When AgCoBiO4 [R-3] is calculated with PBE+U, the magnetization M is 0.00 μ_B/atom.